First-principles data

N on Sb's site in free-standing monolayer antimonene (buckled honeycomb) | rev-vdW-DF2 (remark: not checked against measurements) | neutral-state formation energy with gaseous N2 and solid antimony as the reference phases 1.70 eV | formation energy when neutral (with Sb from the monolayer itself and the rest from the elements) 1.90 eV
freestanding monolayer 2H-MoS2 with CO at the S site | DFT-HSE06 (remark: not checked against measurements) | formation energy when neutral (from graphite, O2 gas and α-S) 1.44 eV